DFT results

InGaZnO4 in the amorphous state, O atom (bonded to 2 In and 1 Zn; 2.86 Å from the defect) at an O vacancy (charge +2; the missing O was bonded to 1 In, 1 Ga and 1 Zn; nearest metals Zn at 2.0 Å, Ga at 2.3 Å, In at 2.5 Å, Ga at 3.1 Å and Ga at 3.3 Å)
functional: LAK on r2SCAN geometries
remark: such values missed their lab check; a learned potential made the glass
quadrupole coupling C_Q of ¹⁷O: 4.30 MHz

Ti vacancy in a stack of monoclinic HfO2(010) between TiN(001) electrodes with 3.7 more O per nm², in the electrode's outer plane at interface 1, at a site bonded to 5 N + 1 O, 9.4×10¹³ per cm²
functional: HSE06 hybrid DFT
remark: one site in one model; only its sign was checked against measurements
shift of the electron barrier (positive if the effective work function rises): -0.02 eV